Computed values

Q: What does DFT (PBE) give for CrMoF<sub>6</sub> (R-3)?
A: The volume is 14.0 Å³/atom.